First-principles data

DFT (PBE) gives Al3GaO6 (space group R-3) (R-3 order with 29% unlike pairs) (remark: doubtful: it includes the strain energy of another functional's geometry) a relative energy vs. R3 ordering of 1.596 meV per atom.

DFT (PBE) predicts that In3ScO6 (space group R-3) (R-3 ordering, 50% unlike pairs) has a relative energy vs. R3 ordering of 1.284 meV per atom.